First-principles data

1. Pt7Ni [Fm-3m], -1% biaxial strain in the (001) plane: MEAM (force field) (remark: without LO-TO splitting) highest zone-center phonon 210 cm-1
2. PbSi6C [P3m1]: GGA-PBEsol (remark: without LO-TO splitting) highest zone-center phonon 687 cm-1
3. magnesium germanium nitride (MgGeN2) [P3m1]: PET-MAD-S 1.6 (machine-learned potential) (remark: without LO-TO splitting) highest zone-center phonon 851 cm-1
4. ScBiS2 [C2/c], -2.4% uniaxial strain along [010], other dimensions held: GGA-PBEsol (remark: without LO-TO splitting) highest zone-center phonon 371 cm-1